First-principles data

In3PSbAs [Pmm2, No. 25]
functional: AM05
remark: doubtful: it includes the strain energy of another functional's geometry
mixing enthalpy with respect to Pmm2 In3PAs2 and Pmm2 In3PSb2: 2.820 meV/atom

In6P2SbAs3 [Pm, No. 6]
functional: HSE06+D4
remark: doubtful: it includes the strain energy of another functional's geometry
mixing enthalpy with respect to Pmm2 In3PAs2 and Pmm2 In3PSb2: 7.861 meV/atom